CrAsBr (#160), neutral antisite As on the Br sublattice (site 1 of 2), 24 atoms per supercell | PBEsol (remark: doubtful: the moment doesn't fit the electron count, so bands are partly filled on this k-mesh) | total spin magnetic moment of the cell: 14.52 μB | largest local spin magnetic moment μ_spin: 2.555 μB
Mn₂SSe (R-3m), Sb incorporated on the Se sublattice (Sb_{Se}), 1/7 substitution | r2SCAN (remark: doubtful) | total spin magnetic moment of the cell: 0.172 μB | largest local spin magnetic moment μ_spin: 4.245 μB
rhombohedral graphite (C) (R-3m), neutral C vacancy, under -0.75% of biaxial strain in the (0001) plane, 32-atom cell | r2SCAN+rVV10 (remark: doubtful: the moment doesn't fit the electron count, so bands are partly filled on this k-mesh) | total spin magnetic moment of the cell: 0.907 μB | largest local spin magnetic moment μ_spin: 0.167 μB
Mg3ZnO4 (R-3m), neutral Zn vacancy, 32-atom cell | PBE | total spin magnetic moment of the cell: 2 μB | largest local spin magnetic moment μ_spin: 0.261 μB
zinc-blende SiGe, neutral Ge vacancy (V_{Ge}), simulation box of 32 atoms | PBE (remark: doubtful: the moment doesn't fit the electron count, so bands are partly filled on this k-mesh) | total spin magnetic moment of the cell: 0.665 μB | largest local spin magnetic moment μ_spin: 0.038 μB
ScIn₃Al₂N₆ (P3m1), S incorporated on the N sublattice (S_{N}) (next to 3 Al and 1 In), 1/24 substitution | HSE06 (remark: doubtful) | total spin magnetic moment of the cell: 0.000 μB | largest local spin magnetic moment μ_spin: 0.000 μB
W₂S₃Se (P-6m2), Ta incorporated on the W sublattice (Ta_{W}) (site 3 of 3), with 8.33% tantalum | PBE+D3(BJ) (remark: doubtful) | total spin magnetic moment of the cell: 0.374 μB | largest local spin magnetic moment μ_spin: 0.075 μB
HfZr₃O₈ (Pmm2), vanadium incorporated on the Zr sublattice (site 2 of 2), 1/12 substitution | r2SCAN | total spin magnetic moment of the cell: 1 μB | largest local spin magnetic moment μ_spin: 0.769 μB